## K(110) bonded to Ti2N(110)
r2SCAN+rVV10 results
ideal work of separation: 0.980 J m-2
metal–substrate work of adhesion Wa (not exceeding 2σ_metal): 0.265 J m-2
contact angle: 0 degrees
equilibrium interface separation deq: 2.30 Å

## BaTiO3(010) (Amm2) deposited on Si3N4(10-10) (P63/m)
r2SCAN+rVV10 results
ideal work of separation: 1.67 J m-2
smallest cross-interface atomic separation: 1.63 Å
interface dipole potential: -1.20 eV

## RuGa2(001) (Fddd) deposited on MgO2H2(0001) (P-3m1)
r2SCAN+rVV10 results
ideal work of separation: 0.372 J m-2
smallest cross-interface atomic separation: 2.43 Å
interface dipole potential: 0.844 eV

## ScF3(110) (Pm-3m) deposited on Ag2SO4(011) (Fddd)
r2SCAN+rVV10 results
ideal work of separation: 0.939 J m-2
smallest cross-interface atomic separation: 2.12 Å
interface dipole potential: 2.52 eV